First-principles data

Co2Ni, (001) slab, thickness ≈ 10 Å, indexed as {100} in the underlying cubic cell by HSE06 -> calculated band gap 0.00 eV